Relaxed structures from a DFT study of Ce on Zn's site in Zn4SeS3 (P-43m)

They can include metastable forms and reference structures, such as a clean host or a free molecule. Learned potentials proposed many of the starting structures, and made any amorphous part.

A periodic cell (CeS36Se12Zn47, charge -1, atomic moments summing to 1 μB), relaxed in r2SCAN:
96
Lattice="5.4591 10.9182 5.4591 5.4591 5.4591 -10.9182 -5.4591 10.9182 -5.4591" pbc="T T T"
S 2.726 10.912 -13.634
Zn 1.849 19.956 -12.658
Zn 3.618 18.187 -12.643
Zn 4.057 23.248 -12.284
Zn 1.377 14.852 -12.238
Se -0.001 10.915 -10.91
Se 5.464 10.882 -10.893
S 2.764 13.592 -10.874
Se 0.02 16.387 -10.924
Se 5.441 21.811 -10.895
S 2.739 19.128 -10.591
Zn 4.122 15.036 -9.577
Zn 6.76 17.717 -9.594
Zn 3.936 9.576 -9.527
Zn 1.416 12.306 -9.512
Zn 6.852 12.338 -9.497
Zn -1.381 14.998 -9.519
Zn 6.839 23.207 -9.516
Zn 1.379 17.753 -9.408
Zn 4.075 20.471 -9.371
S 5.432 13.649 -8.201
S 0.045 13.661 -8.236
S 2.745 16.325 -8.164
S 8.116 16.356 -8.243
S 5.493 19.08 -8.151
S 5.425 24.529 -8.172
S 2.682 10.948 -8.149
S 2.7 21.883 -8.123
S 5.126 8.319 -8.029
Zn -1.311 12.288 -6.959
Zn 1.381 9.51 -6.854
Zn 6.843 14.945 -6.871
Zn 4.062 17.746 -6.867
Zn 9.429 17.759 -6.927
Zn 1.383 20.419 -6.867
Zn 6.847 20.424 -6.858
Zn 3.929 6.82 -6.765
Zn 4.133 12.254 -6.809
Zn 1.432 14.943 -6.839
Zn 4.027 23.245 -6.808
S -2.505 13.855 -5.729
Se 5.562 10.786 -5.57
Se 10.719 16.173 -5.623
S 2.753 13.6 -5.466
Se 5.45 16.343 -5.452
Se 0.028 16.386 -5.493
S 2.738 19.098 -5.475
S 8.164 19.084 -5.468
S 2.713 2.74 -5.412
S 2.668 8.203 -5.407
Se -0.022 10.907 -5.436
S 8.117 13.591 -5.443
Zn 1.391 6.83 -4.063
Zn -1.33 9.345 -4.1
Zn 4.116 9.563 -4.111
Zn 6.762 12.217 -4.09
Zn 4.044 14.937 -4.059
Zn 1.412 17.75 -4.096
Zn 6.848 17.737 -4.062
Zn 4.059 20.414 -4.079
Zn 1.433 12.302 -4.046
Ce -3.979 12.377 -4.003
Zn 9.426 14.883 -4.032
Zn -1.344 15.017 -3.994
S 2.752 5.492 -2.766
S -0.006 19.058 -2.774
S 0.046 8.119 -2.702
S 5.406 8.19 -2.696
S 2.739 10.889 -2.737
S 5.43 13.605 -2.725
S 0.107 13.679 -2.749
S 8.146 16.326 -2.705
S 2.738 16.368 -2.745
S 5.462 19.092 -2.739
S 2.729 21.812 -2.733
S -2.576 10.555 -2.603
Zn 1.38 4.126 -1.498
Zn 1.396 20.355 -1.463
Zn -1.385 6.838 -1.384
Zn 4.033 6.879 -1.361
Zn 1.341 9.586 -1.362
Zn 4.024 12.294 -1.392
Zn 6.815 14.919 -1.389
Zn 1.432 14.978 -1.375
Zn 4.07 17.743 -1.432
Se -0.131 11.034 -0.138
S 2.684 8.205 -0.007
Se 5.441 10.9 0.011
S 2.72 13.627 0.022
Se 5.441 16.351 0.002
S 2.718 19.047 -0.038
Zn 4.03 9.495 1.396
Zn 6.839 12.293 1.405
Zn 4.029 14.963 1.398
S 2.766 5.54 2.713
S 5.437 13.633 2.731

A periodic cell (CeS36Se12Zn47, charge +1, atomic moments summing to 0.9 μB), relaxed in r2SCAN:
96
Lattice="5.4591 10.9182 5.4591 5.4591 5.4591 -10.9182 -5.4591 10.9182 -5.4591" pbc="T T T"
Zn 1.378 14.861 -12.226
Se 0.003 10.933 -10.929
S 2.772 13.607 -10.877
Se 0.013 16.397 -10.945
S 2.72 19.106 -10.943
Zn 3.934 9.618 -9.547
Zn 1.402 12.321 -9.525
Zn -1.395 14.991 -9.55
Zn 4.076 14.978 -9.493
Zn 1.405 17.781 -9.51
Zn 4.056 20.447 -9.532
S -0.011 8.206 -8.192
S 2.682 10.972 -8.154
S 0.048 13.692 -8.241
S 5.479 13.651 -8.175
S 2.749 16.399 -8.196
S 5.454 19.121 -8.205
S 2.725 21.843 -8.206
S 5.457 24.558 -8.19
S 5.195 8.417 -7.978
Zn -1.308 12.308 -6.979
Zn 1.371 9.532 -6.856
Zn 4.05 12.36 -6.851
Zn 1.423 15.003 -6.866
Zn 4.069 17.803 -6.861
Zn 6.841 20.445 -6.878
Zn 1.405 20.463 -6.858
Zn 4.039 23.229 -6.87
Zn 3.942 6.847 -6.772
Zn 6.84 9.622 -6.758
Zn 6.866 15 -6.849
S -2.517 13.881 -5.733
S 2.729 2.747 -5.474
S 8.18 13.645 -5.461
Se 0.053 16.448 -5.494
Se 5.458 16.395 -5.463
S 2.744 19.138 -5.471
S 8.173 19.12 -5.47
S 2.682 8.233 -5.416
Se -0.025 10.939 -5.449
Se 5.427 10.988 -5.407
S 2.72 13.673 -5.448
Zn 1.388 6.866 -4.07
Zn -1.31 9.405 -4.084
Zn 1.41 12.322 -4.057
Zn 4.06 15.004 -4.058
Zn -1.299 15.081 -4.081
Zn 1.431 17.815 -4.071
Zn 6.844 17.797 -4.061
Zn 4.065 20.458 -4.073
Zn 4.054 9.543 -4.038
Zn 6.851 12.354 -4.03
Zn 9.487 14.948 -4.039
Ce -3.899 12.503 -3.91
S 2.762 5.519 -2.787
S 0.04 8.149 -2.692
S 5.474 8.215 -2.74
S 2.724 10.94 -2.714
S -0.027 13.645 -2.743
S 5.446 13.676 -2.72
S -2.737 16.359 -2.739
S 2.712 16.384 -2.738
S 8.179 16.389 -2.737
S -0.001 19.107 -2.742
S 2.724 21.85 -2.74
S -2.53 10.67 -2.529
Zn 1.369 4.167 -1.535
Zn -1.396 6.832 -1.398
Zn 4.068 6.901 -1.413
Zn 1.422 9.523 -1.389
Zn 4.058 12.344 -1.393
Zn 1.385 14.984 -1.41
Zn 6.843 14.994 -1.4
Zn -1.405 17.786 -1.409
Zn 4.047 17.772 -1.424
Zn 1.422 20.408 -1.434
Zn -1.312 12.31 -1.312
Se 0.01 5.442 0.009
S 2.739 8.191 0.012
Se 5.455 10.934 -0.003
S 2.712 13.662 -0.009
Se -0.009 16.385 -0.013
Se 5.447 16.392 -0.005
S 2.729 19.099 -0.004
Se 0.05 10.902 0.05
Zn 1.403 6.867 1.402
Zn 4.065 9.534 1.398
Zn 1.418 12.335 1.416
Zn 6.857 12.337 1.381
Zn 4.041 14.986 1.375
Zn 1.397 17.767 1.396
S 2.733 10.928 2.729
S 5.448 13.662 2.709
S 2.728 16.38 2.725
Zn 4.029 12.349 4.026
Se 5.401 10.863 5.399

A periodic cell (CeS18Se6Zn23, charge -1, atomic moments summing to 1 μB), relaxed in r2SCAN with forces of up to 0.14 eV/Å left:
48
Lattice="-5.4591 -5.4591 5.4591 -5.4591 5.4591 5.4591 -5.4591 0 -10.9182" pbc="T T T"
Zn -6.915 -1.426 -9.449
Zn -6.89 1.358 -6.747
S -7.952 -2.533 -5.736
Se -10.887 0.026 -5.4
Se -5.517 -0.041 -5.353
S -8.2 2.775 -5.439
Ce -9.354 -4.058 -4.009
Zn -4.079 1.359 -4.037
Zn -9.494 1.485 -4.022
Zn -7.071 -1.6 -3.727
S -2.731 0.006 -2.713
S -8.144 0.234 -2.667
S -10.89 2.781 -2.718
S -11.159 -2.593 -2.577
Zn -8.944 -1.879 -1.871
Zn -7.072 -3.766 -1.567
Zn -12.159 1.323 -1.416
Zn -3.984 -1.388 -1.34
Zn -6.816 1.527 -1.328
Zn -9.552 3.998 -1.215
Se -10.802 -0.077 -0.045
Se -5.453 -0.005 0.016
S -8.157 2.715 0.134
S -8.166 -2.69 0.235
Zn -12.159 -1.452 1.363
Zn -9.514 1.324 1.412
Zn -4.07 1.427 1.361
Zn -6.818 4.121 1.419
Zn -6.828 -1.347 1.508
S -2.734 0.073 2.703
S -5.447 2.717 2.723
S -10.827 -2.73 2.781
S -5.433 -2.697 2.799
S -8.155 0.029 2.816
S -10.739 2.737 2.773
S -13.428 -0.323 2.974
Zn -6.931 -3.997 4.026
Zn -4.051 -1.292 4.022
Zn -4.043 4.032 4.024
Zn -9.561 -1.307 4.114
Zn -6.842 1.436 4.111
Se -5.655 5.312 5.307
Se -10.995 0.098 5.438
S -8.207 -2.674 5.461
S -8.198 2.697 5.54
Zn -6.935 -1.327 6.871
Zn -9.595 1.382 6.876
S -8.221 0.057 8.217

A periodic cell (CeS18Se6Zn23, charge +2), relaxed in HSE06 with forces of up to 0.22 eV/Å left:
48
Lattice="-5.4591 -5.4591 5.4591 -5.4591 5.4591 5.4591 -5.4591 0 -10.9182" pbc="T T T"
Zn -6.993 1.333 -6.804
S -8.047 -2.553 -5.69
Se -5.405 0.039 -5.524
Se -10.834 -5.367 -5.384
S -8.232 2.717 -5.446
Zn -6.745 -1.289 -4.068
Zn -9.539 1.36 -4.081
Ce -9.257 -3.81 -3.807
S -8.219 -0.051 -2.756
S -10.9 2.728 -2.782
S -5.497 -2.735 -2.74
S -2.704 -0.025 -2.715
S -5.432 2.645 -2.731
S -11.137 -2.57 -2.596
Zn -12.254 1.345 -1.537
Zn -4.062 -1.391 -1.395
Zn -6.866 1.356 -1.402
Zn -9.534 -1.297 -1.291
Zn -9.557 3.902 -1.311
S -8.212 -2.753 -0.051
Se -10.979 0.047 0.046
Se -5.474 -0.02 -0.005
S -8.172 2.665 0.036
Zn -12.223 -1.56 1.347
Zn -9.462 -4.093 1.414
Zn -6.892 -1.394 1.375
Zn -9.51 1.387 1.446
Zn -4.107 1.424 1.374
Zn -6.856 4.037 1.413
S -5.503 -2.745 2.688
S -8.198 -0.02 2.732
S -2.74 0.017 2.661
S -5.461 2.732 2.752
S -13.491 -0.228 2.876
Zn -4.164 -1.314 3.899
Zn -6.87 -4.047 4.049
Zn -9.529 -1.426 4.026
Zn -6.873 1.392 4.047
Zn -4.066 4.055 4.055
Zn -12.203 1.391 4.167
S -8.218 -2.751 5.432
Se -5.477 -0.025 5.446
S -8.175 2.744 5.442
Se -10.875 -0.052 5.491
Zn -7.013 -1.317 6.767
Zn -9.525 1.44 6.83
Zn -6.864 4.06 6.841
S -8.249 0.024 8.184

A periodic cell (CeS18Se6Zn23, charge +1, net moment 1 μB), relaxed in HSE06:
48
Lattice="-5.4591 -5.4591 5.4591 -5.4591 5.4591 5.4591 -5.4591 0 -10.9182" pbc="T T T"
Zn -6.957 1.377 -6.814
S -7.996 -2.488 -5.713
Se -5.402 0.049 -5.52
S -8.225 2.727 -5.434
Zn -6.764 -1.292 -4.075
Zn -9.525 1.369 -4.073
Ce -9.363 -3.949 -3.94
S -2.733 -0.034 -2.752
S -10.884 2.734 -2.779
S -5.496 -2.724 -2.729
S -8.2 -0.02 -2.739
S -5.408 2.651 -2.722
S -11.146 -2.514 -2.55
Zn -12.25 1.388 -1.495
Zn -4.066 -1.401 -1.402
Zn -6.857 1.372 -1.397
Zn -6.764 -4.07 -1.297
Zn -9.537 -1.3 -1.308
Zn -9.528 3.927 -1.31
S -8.193 -2.722 -0.03
Se -5.462 -0.019 -0.011
Se -10.969 0.05 0.062
S -8.177 2.65 0.055
Zn -4.08 1.416 1.344
Zn -9.469 -4.075 1.385
Zn -12.231 -1.53 1.388
Zn -6.88 -1.38 1.383
Zn -6.855 4.028 1.407
Zn -9.526 1.389 1.463
S -5.494 -2.716 2.709
S -8.198 -0.018 2.744
S -2.727 0.043 2.655
S -5.46 2.691 2.72
S -13.427 -0.262 2.954
Zn -4.112 -1.304 3.932
Zn -6.909 -4.044 4.004
Zn -9.529 -1.411 4.048
Zn -4.058 4.012 4.014
Zn -6.867 1.389 4.058
S -8.192 -2.728 5.436
S -8.212 2.708 5.444
Se -5.552 5.379 5.358
Se -10.876 -0.041 5.513
Se -5.469 -0.014 5.45
Zn -6.972 -1.313 6.815
Zn -9.541 1.427 6.867
Zn -6.902 4.017 6.85
S -8.236 0.043 8.207

A periodic cell (CeS18Se6Zn23, net moment 2 μB), relaxed in HSE06:
48
Lattice="-5.4591 -5.4591 5.4591 -5.4591 5.4591 5.4591 -5.4591 0 -10.9182" pbc="T T T"
Zn -6.946 1.352 -6.808
S -7.972 -2.51 -5.752
Se -5.441 0.007 -5.471
S -8.232 2.726 -5.461
Zn -9.517 1.399 -4.064
Zn -6.836 -1.384 -3.994
Ce -9.301 -3.93 -3.891
S -10.902 2.726 -2.77
S -2.716 -0.024 -2.743
S -8.182 0.05 -2.726
S -5.394 2.665 -2.715
S -11.193 -2.537 -2.563
Zn -12.243 1.341 -1.491
Zn -6.939 -3.94 -1.448
Zn -9.441 -1.429 -1.412
Zn -4.02 -1.397 -1.386
Zn -6.848 1.415 -1.389
Zn -9.547 3.918 -1.295
Se -10.905 -0.014 0.004
Se -5.461 -0.021 -0.013
S -8.187 -2.696 0.095
S -8.17 2.659 0.073
Zn -4.081 1.416 1.339
Zn -9.485 -4.094 1.403
Zn -12.217 -1.541 1.355
Zn -6.858 -1.363 1.44
Zn -9.516 1.36 1.444
Zn -6.84 4.065 1.381
S -5.472 -2.719 2.732
S -2.737 0.042 2.653
S -10.855 2.747 2.735
S -5.463 2.706 2.702
S -8.184 0.001 2.774
S -13.432 -0.354 2.939
Zn -6.902 -4.042 4.019
Zn -4.093 -1.312 3.951
Zn -4.079 4.03 4.02
Zn -9.561 -1.369 4.063
Zn -6.855 1.41 4.068
S -8.216 -2.711 5.424
Se -10.97 0.045 5.426
Se -5.557 5.388 5.373
Se -5.46 -0.007 5.459
S -8.201 2.701 5.473
Zn -6.978 -1.323 6.811
Zn -9.581 1.406 6.837
Zn -6.891 4.027 6.855
S -8.259 0.038 8.182

A periodic cell (CeS18Se6Zn23, charge -1, net moment 1 μB), relaxed in HSE06:
48
Lattice="-5.4591 -5.4591 5.4591 -5.4591 5.4591 5.4591 -5.4591 0 -10.9182" pbc="T T T"
Zn -6.923 1.373 -6.817
S -7.913 -2.513 -5.694
Se -5.396 0.046 -5.495
S -8.218 2.734 -5.47
Se -10.917 0.016 -5.435
Ce -9.386 -4 -3.992
Zn -6.767 -1.34 -3.977
Zn -9.501 1.429 -4.047
S -2.737 -0.053 -2.708
S -8.131 0.105 -2.745
S -10.906 2.721 -2.733
S -5.406 2.687 -2.682
S -11.229 -2.558 -2.648
Zn -7.303 -3.613 -1.726
Zn -9.077 -1.846 -1.744
Zn -4.033 -1.428 -1.353
Zn -12.185 1.287 -1.417
Zn -6.847 1.44 -1.356
Zn -9.5 3.948 -1.314
Se -10.77 -0.138 -0.113
Se -5.469 -0.031 0.019
S -8.177 2.673 0.092
S -8.132 -2.664 0.328
Zn -12.149 -1.505 1.307
Zn -4.081 1.411 1.347
Zn -9.554 1.3 1.391
Zn -6.822 4.108 1.36
Zn -9.486 -4.082 1.462
Zn -6.819 -1.322 1.58
S -2.745 0.035 2.687
S -10.81 2.742 2.716
S -5.468 2.709 2.695
S -5.434 -2.728 2.825
S -8.202 0.045 2.833
S -13.437 -0.347 2.852
Zn -6.945 -4.037 4.028
Zn -4.054 -1.322 4.03
Zn -4.068 4.015 4.008
Zn -9.626 -1.305 4.115
Zn -6.86 1.443 4.093
Se -5.656 5.288 5.337
S -8.25 -2.694 5.424
Se -11.085 0.129 5.368
S -8.236 2.671 5.523
Zn -7.016 -1.299 6.811
Zn -9.663 1.352 6.835
Zn -6.933 3.98 6.912
S -8.271 0.062 8.207

A periodic cell (CeS18Se6Zn23, charge -2, net moment 2 μB), relaxed in HSE06 with forces of up to 0.21 eV/Å left:
48
Lattice="-5.4591 -5.4591 5.4591 -5.4591 5.4591 5.4591 -5.4591 0 -10.9182" pbc="T T T"
Zn -6.883 -1.422 -9.479
Zn -6.846 1.354 -6.786
S -7.971 -2.566 -5.809
Se -10.889 0.018 -5.455
S -8.201 2.747 -5.492
Se -5.543 -0.087 -5.375
Zn -4.097 1.315 -4.078
Zn -9.483 1.454 -4.06
Ce -9.363 -4.028 -3.93
Zn -7.227 -1.787 -3.665
S -10.873 2.765 -2.755
S -2.733 -0.019 -2.728
S -8.162 0.187 -2.693
S -11.215 -2.519 -2.622
Zn -9.087 -1.856 -1.751
Zn -7.246 -3.691 -1.659
Zn -12.185 1.315 -1.464
Zn -3.999 -1.398 -1.356
Zn -6.838 1.5 -1.37
Zn -9.538 4.024 -1.267
Se -10.79 -0.1 -0.108
Se -5.465 -0.002 -0.004
S -8.17 2.702 0.1
S -8.168 -2.68 0.296
Zn -12.153 -1.486 1.306
Zn -4.068 1.427 1.334
Zn -9.551 1.322 1.383
Zn -6.821 4.112 1.377
Zn -6.836 -1.316 1.519
S -2.721 0.08 2.664
S -5.456 2.714 2.695
S -10.833 -2.761 2.751
S -5.449 -2.7 2.764
S -8.178 0.053 2.811
S -10.743 2.714 2.779
S -13.371 -0.365 2.919
Zn -6.925 -4.018 3.999
Zn -4.037 -1.32 3.972
Zn -9.605 -1.297 4.083
Zn -6.844 1.446 4.099
Se -5.628 5.33 5.293
S -8.24 -2.683 5.398
Se -11.047 0.115 5.388
S -8.198 2.705 5.526
Zn -6.986 -1.309 6.798
Zn -9.627 1.379 6.828
S -8.254 0.059 8.168
Zn -9.509 -1.421 9.458

A periodic cell (CeS18Se6Zn23, charge -4, net moment 2 μB), relaxed in HSE06:
48
Lattice="-5.4591 -5.4591 5.4591 -5.4591 5.4591 5.4591 -5.4591 0 -10.9182" pbc="T T T"
Zn -6.66 -1.206 -9.322
Zn -6.21 0.852 -7.349
Zn -9.44 3.969 -6.882
S -8.05 -2.586 -5.799
Se -10.893 0.05 -5.48
S -8.129 2.692 -5.522
Se -5.692 -0.2 -5.08
Zn -9.42 1.474 -4.093
Zn -4.176 1.258 -4.008
Ce -9.38 -4.104 -3.849
Zn -7.155 -1.776 -3.638
S -10.905 2.621 -2.753
S -2.739 -0.02 -2.685
S -5.41 2.699 -2.654
S -11.223 -2.415 -2.637
S -8.226 0.181 -2.621
Zn -7.302 -3.621 -1.71
Zn -9.155 -1.818 -1.709
Zn -9.991 4.555 -1.713
Zn -12.224 1.287 -1.412
Zn -3.954 -1.403 -1.27
Zn -6.947 1.562 -1.314
Se -10.819 -0.067 -0.007
Se -5.522 0 -0.016
S -8.245 2.796 0.094
S -8.241 -2.731 0.331
Zn -12.22 -1.514 1.314
Zn -4.136 1.44 1.328
Zn -9.51 1.404 1.397
Zn -6.863 4.093 1.375
Zn -6.893 -1.326 1.505
S -2.838 0.092 2.65
S -5.482 -2.686 2.739
S -5.477 2.733 2.713
S -8.183 0.053 2.836
S -10.673 2.655 2.933
S -13.291 -0.373 3.018
Zn -6.939 -3.99 3.991
Zn -4.071 -1.321 3.969
Zn -9.639 -1.28 4.101
Zn -6.88 1.493 4.126
Se -5.59 5.354 5.197
S -8.254 -2.677 5.412
Se -11.018 0.122 5.468
S -8.106 2.788 5.622
Zn -6.982 -1.256 6.772
Zn -9.571 1.431 6.833
S -8.273 0.054 8.18

A periodic cell (CeS18Se6Zn23, charge -3, net moment 1 μB), relaxed in HSE06 with forces of up to 0.18 eV/Å left:
48
Lattice="-5.4591 -5.4591 5.4591 -5.4591 5.4591 5.4591 -5.4591 0 -10.9182" pbc="T T T"
Zn -6.804 -1.339 -9.412
Zn -6.241 0.758 -7.367
Zn -9.458 3.965 -6.876
S -8.066 -2.61 -5.714
Se -10.894 0.045 -5.451
S -8.133 2.741 -5.489
Se -5.702 -0.156 -5.09
Zn -9.447 1.516 -4.099
Zn -4.175 1.292 -4.007
Ce -9.429 -4.169 -3.872
Zn -7.148 -1.687 -3.64
S -10.954 2.638 -2.75
S -2.737 0.004 -2.703
S -11.166 -2.472 -2.574
S -8.211 0.242 -2.637
Zn -7.236 -3.562 -1.745
Zn -9.142 -1.687 -1.712
Zn -9.967 4.479 -1.649
Zn -12.218 1.282 -1.381
Zn -3.967 -1.38 -1.305
Zn -6.914 1.589 -1.298
Se -10.804 -0.074 -0.007
Se -5.512 0.006 -0.021
S -8.258 2.826 0.066
S -8.251 -2.736 0.246
Zn -12.206 -1.491 1.345
Zn -4.121 1.434 1.339
Zn -9.477 1.392 1.374
Zn -6.86 4.104 1.363
Zn -6.879 -1.356 1.461
S -5.475 -2.7 2.742
S -2.845 0.037 2.655
S -5.475 2.729 2.705
S -10.85 -2.729 2.817
S -8.168 0.023 2.804
S -10.676 2.691 2.856
S -13.297 -0.311 3.051
Zn -6.947 -3.98 4.003
Zn -4.09 -1.336 4.011
Zn -9.602 -1.273 4.132
Zn -6.861 1.45 4.091
Se -5.629 5.334 5.221
S -8.219 -2.668 5.457
Se -11.016 0.128 5.452
S -8.153 2.727 5.555
Zn -6.936 -1.272 6.836
Zn -9.576 1.391 6.847
S -8.26 0.042 8.21

A periodic cell (CeS18Se6Zn23, charge +2), relaxed in DD-RSH-CAM with forces of up to 0.39 eV/Å left:
48
Lattice="-5.4591 -5.4591 5.4591 -5.4591 5.4591 5.4591 -5.4591 0 -10.9182" pbc="T T T"
Zn -6.977 1.342 -6.797
S -8.058 -2.565 -5.644
Se -10.909 -5.442 -5.456
Se -5.415 0.035 -5.511
S -8.225 2.729 -5.443
Zn -9.531 1.37 -4.073
Zn -6.748 -1.29 -4.031
Ce -9.374 -3.933 -3.917
S -10.896 2.739 -2.773
S -5.474 -2.728 -2.733
S -8.207 -0.022 -2.742
S -2.714 -0.028 -2.727
S -5.429 2.661 -2.724
S -11.089 -2.585 -2.61
Zn -12.242 1.354 -1.517
Zn -4.061 -1.391 -1.393
Zn -6.858 1.369 -1.395
Zn -6.749 -4.035 -1.294
Zn -9.502 -1.298 -1.293
Zn -9.548 3.923 -1.306
S -8.202 -2.741 -0.024
Se -10.963 0.044 0.046
Se -5.47 -0.02 -0.005
S -8.167 2.675 0.036
Zn -9.472 -4.086 1.412
Zn -12.22 -1.538 1.357
Zn -6.883 -1.389 1.382
Zn -9.502 1.392 1.446
Zn -4.108 1.417 1.367
Zn -6.851 4.042 1.408
S -5.49 -2.742 2.695
S -8.193 -0.019 2.736
S -2.736 0.026 2.671
S -5.465 2.72 2.744
S -13.51 -0.177 2.86
Zn -4.153 -1.313 3.915
Zn -6.904 -4.027 4.013
Zn -9.526 -1.416 4.033
Zn -4.042 4.022 4.016
Zn -6.868 1.385 4.051
S -8.211 -2.747 5.441
S -8.183 2.728 5.44
Se -10.884 -0.043 5.484
Se -5.466 -0.019 5.454
Zn -6.994 -1.317 6.776
Zn -9.53 1.427 6.829
Zn -6.903 4.025 6.866
S -8.234 0.031 8.19

A periodic cell (CeS18Se6Zn23, charge +1, net moment 1 μB), relaxed in DD-RSH-CAM with forces of up to 0.11 eV/Å left:
48
Lattice="-5.4591 -5.4591 5.4591 -5.4591 5.4591 5.4591 -5.4591 0 -10.9182" pbc="T T T"
Zn -6.955 1.383 -6.82
S -8.004 -2.485 -5.702
Se -5.398 0.058 -5.529
S -8.227 2.73 -5.434
Zn -6.758 -1.284 -4.078
Zn -9.525 1.367 -4.073
Ce -9.353 -3.956 -3.933
S -10.884 2.737 -2.781
S -5.502 -2.723 -2.731
S -8.201 -0.023 -2.739
S -2.732 -0.038 -2.75
S -5.406 2.646 -2.72
S -11.136 -2.512 -2.563
Zn -12.253 1.393 -1.492
Zn -4.07 -1.404 -1.404
Zn -6.858 1.369 -1.398
Zn -6.76 -4.07 -1.293
Zn -9.543 -1.293 -1.304
Zn -9.53 3.923 -1.306
S -8.196 -2.722 -0.036
Se -5.463 -0.022 -0.011
Se -10.977 0.059 0.068
S -8.175 2.646 0.057
Zn -4.083 1.417 1.341
Zn -9.464 -4.076 1.385
Zn -12.225 -1.536 1.385
Zn -6.882 -1.383 1.38
Zn -6.854 4.026 1.407
Zn -9.527 1.389 1.468
S -5.497 -2.717 2.71
S -8.197 -0.02 2.745
S -2.724 0.047 2.651
S -5.461 2.689 2.722
S -13.423 -0.266 2.955
Zn -4.113 -1.301 3.927
Zn -6.909 -4.047 4.005
Zn -9.529 -1.413 4.048
Zn -4.059 4.012 4.014
Zn -6.865 1.385 4.06
S -8.19 -2.73 5.435
S -8.212 2.707 5.441
Se -5.548 5.38 5.364
Se -10.873 -0.045 5.515
Se -5.468 -0.017 5.452
Zn -6.978 -1.309 6.815
Zn -6.905 4.015 6.849
Zn -9.542 1.43 6.866
S -8.24 0.048 8.212

A periodic cell (CeS18Se6Zn23, net moment 2 μB), relaxed in DD-RSH-CAM:
48
Lattice="-5.4591 -5.4591 5.4591 -5.4591 5.4591 5.4591 -5.4591 0 -10.9182" pbc="T T T"
Zn -6.941 1.356 -6.817
S -7.937 -2.491 -5.747
Se -10.915 -0.012 -5.451
Se -5.414 0.031 -5.489
S -8.23 2.722 -5.466
Zn -9.507 1.396 -4.063
Zn -6.789 -1.347 -4.005
Ce -9.276 -3.915 -3.937
S -10.898 2.718 -2.771
S -8.18 0.026 -2.731
S -2.718 -0.035 -2.732
S -5.404 2.663 -2.709
S -11.179 -2.554 -2.591
Zn -6.982 -3.921 -1.458
Zn -12.232 1.33 -1.492
Zn -9.429 -1.467 -1.414
Zn -4.028 -1.411 -1.384
Zn -6.859 1.409 -1.388
Zn -9.543 3.921 -1.306
Se -10.899 -0.025 0
Se -5.466 -0.025 -0.011
S -8.182 -2.692 0.127
S -8.177 2.658 0.073
Zn -4.085 1.423 1.336
Zn -9.482 -4.097 1.422
Zn -12.216 -1.544 1.35
Zn -9.525 1.352 1.439
Zn -6.84 4.07 1.374
Zn -6.851 -1.358 1.464
S -5.467 -2.721 2.75
S -2.742 0.048 2.655
S -10.87 2.74 2.731
S -5.464 2.712 2.702
S -8.189 0.009 2.782
S -13.449 -0.343 2.911
Zn -6.907 -4.043 4.028
Zn -4.084 -1.312 3.959
Zn -4.081 4.034 4.025
Zn -9.576 -1.358 4.065
Zn -6.85 1.416 4.073
S -8.224 -2.705 5.42
Se -10.987 0.06 5.418
Se -5.571 5.377 5.39
S -8.207 2.695 5.479
Zn -6.985 -1.325 6.816
Zn -9.593 1.401 6.836
Zn -6.904 4.017 6.873
S -8.263 0.042 8.186

A periodic cell (CeS18Se6Zn23, charge -1, net moment 1 μB), relaxed in DD-RSH-CAM:
48
Lattice="-5.4591 -5.4591 5.4591 -5.4591 5.4591 5.4591 -5.4591 0 -10.9182" pbc="T T T"
Zn -6.919 1.372 -6.833
S -7.894 -2.521 -5.705
Se -5.385 0.052 -5.502
S -8.22 2.731 -5.488
Se -10.914 0.017 -5.431
Ce -9.353 -3.982 -3.995
Zn -6.769 -1.346 -3.972
Zn -9.49 1.434 -4.049
S -11.23 -2.565 -2.668
S -2.735 -0.057 -2.697
S -8.131 0.103 -2.747
S -10.903 2.716 -2.742
S -5.404 2.682 -2.683
Zn -7.281 -3.659 -1.674
Zn -9.091 -1.836 -1.706
Zn -4.036 -1.443 -1.356
Zn -12.178 1.275 -1.436
Zn -6.851 1.441 -1.359
Zn -9.5 3.943 -1.326
Se -10.763 -0.153 -0.125
Se -5.471 -0.036 0.017
S -8.18 2.671 0.089
S -8.123 -2.659 0.349
Zn -12.148 -1.525 1.293
Zn -4.086 1.418 1.34
Zn -9.551 1.293 1.382
Zn -6.837 4.113 1.355
Zn -9.479 -4.09 1.466
Zn -6.808 -1.318 1.599
S -2.757 0.041 2.677
S -10.814 2.729 2.71
S -5.475 2.721 2.687
S -5.433 -2.727 2.847
S -13.444 -0.363 2.826
S -8.198 0.057 2.835
Zn -6.949 -4.037 4.047
Zn -4.041 -1.317 4.04
Zn -4.08 4.025 4.013
Zn -9.636 -1.294 4.099
Zn -6.854 1.458 4.098
S -8.266 -2.676 5.418
Se -11.1 0.144 5.357
Se -5.651 5.298 5.362
S -8.239 2.671 5.532
Zn -7.025 -1.294 6.811
Zn -9.68 1.365 6.836
Zn -6.936 3.982 6.923
S -8.287 0.07 8.203
